First-principles data

Q: What does r2SCAN give for PbThTe [I4/mmm]?
A: The room-temperature resistivity is 13.3 μΩ·cm.